Simulation summary

* Ag3VF8 in C222, neutral Ag vacancy (2-fold site), supercell size: 36 atoms: LDA electronic density of states near the Fermi level (within about 0.4 eV) 0.391 states/eV per atom, net magnetic moment of the simulation cell (spin only) 0.000 Bohr magnetons, maximum local spin moment 0.000 Bohr magnetons